PBE predicts that PbFe2ZrO6 [#146] has a V/N of 12.3 A^3/atom.
PET-OMat-S (machine-learned potential) predicts that IrCo4Ni2 [#8] has a V/N of 11.5 A^3/atom.